Computed values

formula	symmetry	method	largest local spin magnetic moment μ_spin [μB]	experiment
PrFe4As12	Im-3	DFT-PBEsol	1.898	ordered moment = 1.59 μB (filled skutterudite, for Pr, 2 K, in 0.5 T along [001])